According to optB88-vdW, BaCaAu2Zn2 [P-3m1] has a lowest optical phonon at the zone centre (negative if imaginary) of 60.37 cm⁻¹.
According to HSE06, AgPtBa6 [Amm2, no. 38] has a lowest optical phonon at the zone centre (negative if imaginary) of -26.32 cm⁻¹.
According to r2SCAN, η-Ti3N2 [R-3m] (at 20 GPa) has a lowest optical phonon at the zone centre (negative if imaginary) of 166.1 cm⁻¹.
At the PET-MAD-S 1.6 (machine-learned potential) level, Al2VTi [I4/mmm, no. 139] shows a lowest optical phonon at the zone centre (negative if imaginary) of 155.5 cm⁻¹.
At the r2SCAN level, Ca2RbCl5 [Immm, no. 71] (at p = 1.5 GPa) shows a lowest optical phonon at the zone centre (negative if imaginary) of 56.88 cm⁻¹, a mean electronic relative permittivity of 2.822 and a long-wavelength refractive index (mean over directions) of 1.680.
According to HSE06, V4WZr [F-43m, no. 216] has a lowest optical phonon at the zone centre (negative if imaginary) of 155.6 cm⁻¹.
According to PBEsol, Ir5Pt3 [P4/mmm] has a lowest optical phonon at the zone centre (negative if imaginary) of 51.46 cm⁻¹.
According to MACE-MPA-0 (machine-learned potential), TaSc2LiO6 [R3, no. 146] (+1.5% biaxial strain parallel to (0001)) has a lowest optical phonon at the zone centre (negative if imaginary) of 127.4 cm⁻¹.
According to PBEsol, NiIr2La2 [Immm, no. 71] (+1.5% biaxial strain parallel to (001)) has a lowest optical phonon at the zone centre (negative if imaginary) of 70.07 cm⁻¹.
At the PBEsol level, Au5Sc [F-43m, no. 216] shows a lowest optical phonon at the zone centre (negative if imaginary) of -40.21 cm⁻¹.
According to r2SCAN, CdMgO2 [P4/mmm] (remark: doubtful) has a lowest optical phonon at the zone centre (negative if imaginary) of 132.5 cm⁻¹.
At the PET-OMAD-S (machine-learned potential) level, GaTaZr [Imma, no. 74] shows a lowest optical phonon at the zone centre (negative if imaginary) of 85.21 cm⁻¹.
According to r2SCAN, Ga7PSb6 [I-4m2, no. 119] has a lowest optical phonon at the zone centre (negative if imaginary) of 39.36 cm⁻¹, a mean lattice thermal conductivity at 300 K of 18.13 W/(m K), a lattice thermal conductivity across the c axis at 300 K of 20.76 W/(m K) and a mean lattice thermal conductivity at 300 K with a single isotope of each element of 18.48 W/(m K).
According to r2SCAN, ZnHgTe2 [P3m1] (+3% biaxial strain in the (11-20) plane, other dimensions held) has a lowest optical phonon at the zone centre (negative if imaginary) of 20.77 cm⁻¹.
According to PBEsol, PbHfSi2CGe3 [Cm, no. 8] has a lowest optical phonon at the zone centre (negative if imaginary) of 40.87 cm⁻¹.
According to PET-OMAD-S (machine-learned potential), ZnCu2Zr [Fm-3m, no. 225] has a lowest optical phonon at the zone centre (negative if imaginary) of 134.4 cm⁻¹.